Computed values

Compound; Space group; Case; Method; Calculated band gap [eV]
RbAgPtF6; P312; -; DD-PBE0; 7.1
Mg3GeSe4; I-42m; at the lattice parameters of Mg3SnSe4; HSE06; 1.9